[HISS] substitutional N on the O site near the interface of SiO2 on the polar faces of Al0.25Ga0.75N, 1.2 Å into the amorphous SiO2 from interface 2, the N face, (000-1), of Al0.25Ga0.75N against SiO2, at a site bonded to 2 Si, Fermi level at the VBM of Al0.25Ga0.75N, against N2 molecules and O2 molecules (remark: one site in one model; not checked against measurements): E_f (q = 0) = 4.23 eV, E_f (q = -1) = 6.46 eV
[r²SCAN] extra O atom at an interstitial site near the amorphous La2O3/amorphous SiO2 interface, interface 1, depth 1.8 Å (a-La2O3), coordinated by 4 La at charge +2 and by 4 La at charge -2, EF = a-La2O3 VBM, O2 reference molecules (remark: one site in one model; the defect moves or rebonds away from this site; not converged with the cell's size; its depth differs with its charge; not checked against measurements): E_f (q = +2) = -1.76 eV
[rev-vdW-DF2] Ni(CH3N(CH2)CH2CH2N(CH3)CH3) adsorbed at the (10-11) face of Ni2Al3 with Al termination (remark: this method missed its lab check): E_f (vs. Ni(s), CH4(g), NH3(g), H2(g)) = 3.95 eV
[HSE] an O vacancy near the interface of orthorhombic HfO2(100) on amorphous SiO2, 5.7 Å into the amorphous SiO2 from interface 1, at a site bonded to 2 Si, Fermi level at the VBM of orthorhombic HfO2, against O2 molecules (remark: one site in one model; not checked against measurements): E_f (q = 0) = 5.39 eV
[HSE06 (relaxed in HSE06)] interstitial F in amorphous In-Ga-Zn oxide (In:Ga:Zn = 1:1:2), at a site where it rests at charge -1 as a fluoride ion, with F bonded to In at 2.14 Å, In at 2.22 Å, In at 2.36 Å, Zn at 2.42 Å, Fermi level at the conduction band minimum, against ½F2 (remark: a learned potential made the glass; not checked against measurements; one site in one model): E_f (q = -1) = -2.67 eV
[HISS] a Ga vacancy near the interface of HfO2 on GaN(0001), 1.6 Å into the GaN from interface 2, the N face, (000-1), of GaN against HfO2, at a site bonded to 4 N, Fermi level at the VBM of GaN, against α-Ga (remark: one site in one model; includes a wider rearrangement of the stack; not converged with the cell's size; a hybrid's energy for a metal is a doubtful reference; not checked against measurements): E_f (q = +3) = -1.65 eV, E_f (q = +2) = -0.51 eV, E_f (q = +1) = 1.23 eV, E_f (q = 0) = 3.39 eV, E_f (q = -1) = 6.15 eV, E_f (q = -2) = 10.13 eV
[HSE] substitutional Si on an Hf site near the amorphous HfO2/amorphous In3GaZn2O8 interface, 1.5 Å into the amorphous HfO2 from interface 1, at a site bonded to 6 O, Fermi level at the VBM of amorphous In3GaZn2O8, against Si and hcp Hf (remark: one site in one model; a hybrid's energy for a metal is a doubtful reference; not checked against measurements): E_f (q = 0) = 3.76 eV
[optB88-vdW//rev-vdW-DF2] SiH3SiH2SiH2 adsorbed on Si-terminated IrSi(011) (axes b < a < c) precovered with 4.4 PF3 per nm², in-plane cell area 1.57 nm² (remark: the same calculation in rev-vdW-DF2 missed its lab check on clean surfaces): E_form using SiH4 gas and H2 gas as references = -0.52 eV
[r²SCAN] interface-adjacent O interstitial in the Al2O3/Al0.25Ga0.75N(0001) heterostructure, 4.8 Å into the Al0.25Ga0.75N from interface 1, the Ga face, (0001), of Al0.25Ga0.75N against Al2O3, bonded to 2 Al + 2 Ga at charge +2, bonded to 3 Al at charge -2, Fermi level at the VBM of Al0.25Ga0.75N, against O2 molecules (remark: one site in one model; includes a wider rearrangement of the stack; the defect moves or rebonds away from this site; not checked against measurements): E_f (q = +2) = -0.57 eV, E_f (q = +1) = 0.35 eV, E_f (q = 0) = 0.80 eV, E_f (q = -1) = 3.66 eV, E_f (q = -2) = 5.77 eV
[r²SCAN] In on P's site near the interface of Al2O3 on In-terminated InP(001), 1.1 Å into the InP from interface 2, the lower cation-terminated (001) face of InP against Al2O3, at a site bonded to 4 In, Fermi level at the VBM of InP, against tetragonal In and black P (remark: one site in one model; not checked against measurements): E_f (q = -1) = 2.60 eV
[rev-vdW-DF2] SiH3SiHSiH3 adsorbed on the Cp-precovered, Co/Si-terminated CoSi(100) surface (1.9 Cp/nm²), in-plane cell area 1.56 nm² (remark: this method missed its lab check on clean surfaces): E_form using SiH4 gas and H2 gas as references = -3.19 eV
[optB88-vdW//rev-vdW-DF2] OCHC(C)CHO adsorbed on the Ir(100) surface (remark: the same calculation in rev-vdW-DF2 missed its lab check): formation energy relative to CH4(g), H2O(g) and H2(g) = 4.45 eV